DFT results

PBEsol+DMFT run on tetragonal MgTiZn (space group P4/nmm) finished: max. long-lived d moment (PM state) = 0.218 Bohr magnetons, max. d-shell μ_inst = 1.722 Bohr magnetons, quasiparticle mass enhancement = 1.194
hybrid DFT (HSE06) run on tetragonal Sr₄PbO₅ (space group I4) finished: computed Eg (direct) = 3.980 eV
MACE-MPA-0 (machine-learned potential) run on tetragonal ordered BaIn₂.₅Al₁.₅ (space group P4̄m2), +1.5% biaxial strain in the (001) plane finished: atomic volume = 28.6 Å^3/atom
DFT (r2SCAN) run on cubic Cr₃Si (space group Fm3̄m) (remark: doubtful) finished: Debye characteristic temperature from elastic data = 540.3 K; vs lab value: Cr3Si (Pm-3n): Debye temperature = 439 K (film, from parallel-resistor fit to resistivity curve, Bloch-Grüneisen resistivity fit)
PET-OMat-S (machine-learned potential) run on Pb3Zn2Te5 (space group Cm) (remark: doubtful: it relaxed to a cell whose proportions differ from the given one's by over 8%) finished: atomic volume = 35.9 Å^3/atom
DFT (r2SCAN) run on trigonal ZnMg₂S₃ (space group P3m1) finished: atomic volume = 21.5 Å^3/atom
r2SCAN+D3(BJ) run on rhombohedral ZnSe (space group R3̄m) finished: hole eff. mass (directional harmonic avg.) = 0.627 mₑ; vs lab value: ZnSe (zincblende, F-43m): hole mass = 0.6 m_e
DFT-PBEsol run on hexagonal VB₂ finished: K0 = 300 GPa; vs lab value: bulk modulus = 322 GPa
SevenNet-l3i5 (machine-learned potential) run on rhombohedral NiCr₂SnO₆ (space group R3), +1.5% biaxial strain in the (11-20) plane finished: E(ε) − E(0) = 3.928 meV atom⁻¹, half-trace of the in-plane stress tensor (compression negative) = 3.829 GPa
DFT-PBEsol run on orthorhombic HgBe₄S₃Se₂ (space group Imm2) finished: atomic volume = 17.2 Å^3/atom
revTPSS run on cubic Sn₃P₄ (space group P4̄3m) finished: hole eff. mass (directional harmonic avg.) = 0.395 mₑ
GFN1-xTB (tight binding) run on zinc-blende Si₀.₅Ge₀.₅ (space group F4̄3m) finished: Voigt–Reuss–Hill shear modulus = 39.34 GPa, VRH Young's modulus = 100.7 GPa, elastic modulus C11 = 114.7 GPa, elastic modulus C12 = 57.27 GPa, elastic modulus C44 = 48.58 GPa, ν (Hill average) = 0.280
N12 run on ScIrAl (space group P-62m) finished: atomic volume = 16.6 Å^3/atom
EAM (force field) run on hexagonal CoNi₇ (space group P6̄m2) finished: K0 = 161 GPa
SevenNet-l3i5 (machine-learned potential) run on tetragonal CuScTe₂ (space group I4̄2d) finished: Voigt–Reuss–Hill shear modulus = 7.89 GPa, VRH Young's modulus = 22.10 GPa, elastic modulus C11 = 44.37 GPa, elastic modulus C12 = 32.57 GPa, elastic modulus C13 = 34.06 GPa, elastic modulus C33 = 43.14 GPa
DFT (r2SCAN) run on orthorhombic InB₆N₄As₃ (space group Imm2) finished: ΔHf = 0.03 eV atom⁻¹
DFT-PBEsol run on orthorhombic Ag₂CaSiS₄ (space group Pmn2₁), +3% biaxial strain in the (001) plane finished: median energy of optical transitions = 5.453 eV, E(ε) − E(0) = 9.085 meV atom⁻¹, half-trace of the in-plane stress tensor (compression negative) = 2.233 GPa
DFT (r2SCAN) run on tetragonal LiAgAlInS₄ (space group I4̄), +2.25% shear strain between [001] and [100] finished: me* = 0.30 mₑ
TASK run on BiAlF6 (space group R-3) (remark: doubtful) finished: hole eff. mass (directional harmonic avg.) = 8.027 mₑ
DFT (r2SCAN) run on orthorhombic Nb₆Cr₅Ni (space group Immm), -2.4% uniaxial strain along [001] finished: D(E) averaged from about 0.4 eV below to about 0.4 eV above EF = 0.901 states/eV per atom, E(ε) − E(0) = 3.717 meV atom⁻¹, σ_uniaxial (tensile > 0) = -3.688 GPa
DFT-PBEsol run on tetragonal NaNbWO₆ (space group P4̄2₁m) (remark: doubtful) finished: me* = 0.85 mₑ
DFT-PBEsol run on Ag3AuS6 (space group P1) (remark: doubtful: two programs disagree under PBEsol) finished: ΔHf = 0.15 eV atom⁻¹
r2SCAN+D3(BJ) run on Ta5S8 (space group C2/m), +2.4% biaxial strain in the (100) plane finished: maximum distance from S to its first-shell neighbors = 2.545 Å, (100) out-of-plane strain = -1.351 %
RPA@PBEsol run on Ti3Ir (space group Immm) (remark: doubtful: it includes the strain energy of another functional's geometry) finished: ΔHf = -0.54 eV atom⁻¹